First-principles data

Ge9 Si2 Sn1 in Cm, +4.5% strain applied along the [010] axis
functional: optB88-vdW
V/N: 25.2 Å3/atom

Al1 Cu2 In1 Se4 in I-4
functional: PBEsol
V/N: 22.7 Å3/atom

Ga1 S6 Ti2 Tl1 in Pmm2, -1.6% biaxial strain parallel to (001)
functional: PBEsol
remark: doubtful
V/N: 23.5 Å3/atom

Cd1 Mg1 S4 Zn2 in Amm2, +1.2% biaxial strain parallel to (010)
functional: PBEsol
V/N: 21.6 Å3/atom

Mo2 S3 Se1 in P3m1, +1% strain applied along the [11-20] axis
functional: PBE+D3(BJ)
V/N: 18.0 Å3/atom

Ge1 O6 Zr2 in P-3m1
functional: PBE
V/N: 10.6 Å3/atom

Hf1 Si6 Ta2 in C222, +0.8% biaxial strain parallel to (010)
functional: PBE
V/N: 15.3 Å3/atom

MgZnO2 in P3m1, +1.5% biaxial strain in the (0001) plane
functional: optB88-vdW
V/N: 12.3 Å3/atom

Al1 F1 H2 in P4/mmm
functional: SCAN
V/N: 10.2 Å3/atom

Ba3 Hf2 O9 Zr1 in P4/mmm
functional: LDA
V/N: 14.1 Å3/atom

Au1 Cu1 Sn2 in P-31m, -1.2% strain applied along the [1-100] axis
functional: PBE+D3(BJ)
V/N: 21.0 Å3/atom

HfNbTi2Si4 in Pmmm, at 7.5 GPa
functional: PBEsol
V/N: 14.5 Å3/atom